DFT results

When BeCd₃Te₃S [Cm] is calculated with B3LYP, the calculated bandgap energy is 2.1 eV.